Calculated properties

USeO5 (space group P21/m) | HISS | calculated smallest direct gap 5.208 eV | hole mass (harmonic mean over directions) 3.061 m_e
HfPt9Zn2 (space group P4/mmm), neutral Hf-on-Zn antisite, 24-atom cell, from the pure elements | r2SCAN+SOC (remark: doubtful: it includes the strain energy of another functional's geometry) | defect formation energy -3.16 eV
Y<sub>2</sub>Au<sub>2</sub>SiGe (space group Cm) | PET-OMAD-S (machine-learned potential) | volume 20.0 Å³ per atom
Pt<sub>3</sub>Cu(10-10) surface (space group R-3m), 4.7 Å thin film | HSE06 hybrid DFT (remark: doubtful: it includes the strain energy of another functional's geometry) | surface energy 1.89 J/m²
Ti<sub>4</sub>In<sub>3</sub> (space group P6<sub>3</sub>/m) | DFT (PBEsol) | volume 18.5 Å³ per atom
Tl2PdCl3Br (space group Amm2), Se substituting for Br, 1 in 4 | HSE06 hybrid DFT (remark: doubtful) | calculated widest gap near the Fermi level 0.942 eV
Sr<sub>3</sub>MnN<sub>3</sub> (space group P6<sub>3</sub>/m), P<sub>N</sub> defect, site fraction 1/12 | HSE06 hybrid DFT (remark: doubtful: the run may have ended in a false, metastable or unconverged electronic or spin state) | density of states within about 0.4 eV of the Fermi level 0.123 states/eV per atom | spin polarisation near the Fermi level 81.40 %
Pt<sub>8</sub>Pd, slab cut parallel to the (110) plane, approx. thickness: 12 Å, orientation: {100} (parent cubic basis), substitution: Ni for outermost Pt | HSE06 hybrid DFT | work function 3.80 eV
MgZn2HgSe2Te2 (space group Pm) | MACE-MPA-0 (machine-learned potential) | shear modulus (Hill average) 17.16 GPa | Young's modulus (Hill average) 45.31 GPa | highest zone-centre vibration of the computed cell 257.6 cm⁻¹ | energy of mixing from Zn3HgSe2Te2 and Mg3HgSe2Te2 in the Amm2 structure 10.96 meV/atom | Poisson's ratio (Hill average) 0.320 | longitudinal speed of sound in a polycrystal 3.462 km/s
Hf<sub>5</sub>MnRh<sub>4</sub>(110) surface (space group P4/mmm), 9.0 Å thin film | r2SCAN meta-GGA (remark: doubtful) | density of states within about 0.2 eV of the Fermi level 0.529 states/eV per atom
Hf<sub>4</sub>MoPd(110) surface (space group P4/mmm), 7.0 Å thin film | optB88-vdW | work function 4.38 eV
PtCu2 (space group P-3m1) | EV93 | density of states within about 0.2 eV of the Fermi level 0.372 states/eV per atom
Ca<sub>2</sub>LaAlN (space group P2/m) | HSE06 hybrid DFT | density of states within about 0.4 eV of the Fermi level 0.592 states/eV per atom
Ta6SnAu (space group Pm-3) | HSE06 hybrid DFT | calculated band gap 0.00 eV
PoGa2Se4 (space group I4/m), (100) surface, 11.3 Å film | r2SCAN meta-GGA | electron affinity 4.63 eV
Mn2Pt2Ni7 (space group C2/m) | PBEsol+DMFT | largest lasting moment of a d shell in the paramagnet 3.582 μB | largest instantaneous moment of a d shell 3.735 μB